Simulation summary

crystal  system  method  remark  apparent activation energy relative to the gas-phase reactant [eV]
HCHO* → HCO* + H* on Ru(0001) with 1.9 chd per nm²  1.59 nm² cell, chd: 1,3-cyclohexadiene  optB88-vdW//rev-vdW-DF2  the same calculation in rev-vdW-DF2 missed its lab check on clean surfaces' barriers; any barrier to entering the layer is left out  -1.30